DFT results

Compound; Space group; Case; Theory; Remark; Energy relative to the C2/m order [meV/atom]
Ba1 Rb2 S4 Zn2; P-1; P-1 ordered phase, 25% dissimilar pairs; PET-MAD-S 1.6 (machine-learned potential); -; 57.81
Sb4As2SeS2; P-1; P-1 order; r2SCAN meta-GGA; doubtful: it includes the strain energy of another functional's geometry; -0.462
Hf1 Se4 Ti1; C2; -; optB88-vdW; doubtful: it includes the strain energy of another functional's geometry; -0.817
Pt1 Se3 Sn1; P1; ordered P1 structure; MACE-MPA-0 (machine-learned potential); doubtful: it includes the strain energy of another functional's geometry; 124.0
Se1 Te1 Zr1; C2; -; vdW-DF2; doubtful: it includes the strain energy of another functional's geometry; 7.324
Cd1 Cl1 I1; P2/m; -; rev-vdW-DF2; -; 4.033
C4 Cr1 Hf1 Zr2; P1; ordered Cm structure; HSE06 hybrid DFT; doubtful: it includes the strain energy of another functional's geometry; 6.702
Nb1 V10 W1; P2/m; -; HSE06 hybrid DFT; doubtful: it includes the strain energy of another functional's geometry; -3.364
Co2 Cu2 Ni1; P-1; P-1 ordered phase, 50% dissimilar pairs; MACE-MPA-0 (machine-learned potential); -; -13.52
Cd2 Pb2 Se5 Sn1; P-1; P-1 ordered phase, 50% dissimilar pairs; r2SCAN meta-GGA; doubtful: it includes the strain energy of another functional's geometry; -3.178
Ag2 Mn1 Sb2 Se6; C2; C2 ordered phase, 44% dissimilar pairs; vdW-DF2; doubtful: it includes the strain energy of another functional's geometry; -4.409
S6 Sn1 Ta2; P1; ordered P1 structure; SevenNet-l3i5 (machine-learned potential); doubtful: it includes the strain energy of another functional's geometry; 20.97
Cu2ZnSnO4; P1; -; DFT (PBEsol); -; 18.82
GaNbO4; P1; P1 order with 62% unlike pairs; optB88-vdW; doubtful: it includes the strain energy of another functional's geometry; 64.45
I4 Li2 Sn1; P1; P1 ordered phase, 62% dissimilar pairs; HSE06 hybrid DFT; doubtful: it includes the strain energy of another functional's geometry; -2.894
Cd5 S2 Se2 Te1; P1; Cm ordered phase, 58% dissimilar pairs; HSE06 hybrid DFT; doubtful: it includes the strain energy of another functional's geometry; 0.551